First-principles data

Crystal  Space group  Case  Functional  Cell parameter a [Å]  Lattice parameter b [Å]  c lattice constant [Å]  Average distance from the dopant site to its 12 nearest neighbors [Å]  Relative change in volume per atom [%]
ordered TiW0.5Mo0.5Si2  Pmm2  Ge substituting for Si (next to 1 Mo, 6 Si, 4 Ti and 1 W), ε_biaxial = +1.5%, strain plane (001) in the ordered-cell basis, Ge doping level 6.25%  GGA-PBEsol  3.095  8.126  4.643  2.782  0.512